DFT results

Task: estimate the r2SCAN+U result for CuVO2 [#12].
Answer: volume per atom 11.3 Å³/atom

Task: estimate the r²SCAN result for the (001) surface of CaNi2Si2 [I4/mmm] (no spin).
Answer: specific surface energy 1.41 J m⁻²

Q: What does the learned potential PET-MAD, at its own relaxed structure and not DFT's give for Y3Al [Pm-3m]?
A: The volume after relaxation with a machine learning potential is 27.25 Å³/atom, the E_f (MLIP energies, MLIP-relaxed geometries) is -0.202 eV per atom and the machine-learned force field energy above the hull of competing phases at MLFF-optimised geometries is 64 meV per atom.

Q: What does r²SCAN give for ZnAl2SiO6 [#74]?
A: The net magnetic moment μ is 0.00 μ_B/atom.

Q: What does r2SCAN+DMFT at 600 K with a fixed double counting, paramagnetic give for W5MnIr6 [#25] (double counting: fixed, bands: r2scan, kelvin: 600)?
A: The DMFT spectral gap in the paramagnetic state is 0.0 eV, the ratio of the DMFT effective mass to the band mass is 1.31, the coefficient of the T-linear electronic heat capacity per formula unit in DMFT is 21.6 mJ/(mol K²), the long-time local moment from DMFT is 1.00 Bohr magnetons and the DMFT instantaneous local magnetic moment is 2.35 Bohr magnetons.

Task: estimate the r²SCAN result for Pd6S [#163].
Answer: net magnetic moment μ 0.00 μ_B/atom

Q: What does r²SCAN give for CuIrO3 [P-1]?
A: The volumetric mass density is 9.36 g/cm3, the energy relative to competing phases is 144 meV per atom, the cohesive energy of the solid is 4.64 eV per atom and the D(E_F) is 0.09 per eV per atom.

Q: What does r2SCAN+DMFT at 600 K with a fixed double counting give for TiNb2Mn4Al [#123] (double counting: fixed, bands: r2scan, kelvin: 600)?
A: The magnetic-ion contribution to the states at the poorer edge of the DMFT gap (0 if there is no gap or a wide band sets it) is 0.00 %.

Q: What does r²SCAN give for V3MnGa2N2 [#194]?
A: The net magnetic moment μ is 0.14 μ_B/atom.

Q: What does r2SCAN+rVV10 give for TiSn2As4 [#156]?
A: The volume per atom is 21.6 Å³/atom.

Task: estimate the r2SCAN+U result for Mn2F5 [#2].
Answer: compression modulus 68 GPa

Task: estimate the r2SCAN+rVV10 result for Mg2SnMoSe6 [#2].
Answer: volume per atom 23.4 Å³/atom

Q: What does r²SCAN give for V2NiCu [#6]?
A: The volume per atom is 12.1 Å³/atom.

Q: What does r²SCAN give for GeIr2O5 [#9]?
A: The calculated bandgap is 0.00 eV.

Q: What does r²SCAN give for a (10-14)-oriented surface of NaAlGe3O8 [#166]?
A: The valence band maximum below the vacuum level is 6.38 eV.

Task: estimate the HSE06 result for BaAcTiS4 [P4/nmm].
Answer: largest atomic magnetic moment 0.76 Bohr magnetons, saturation magnetisation μ_0M_s 0.00 T and energy change from FM to the most stable non-FM ordering -31 meV per magnetic atom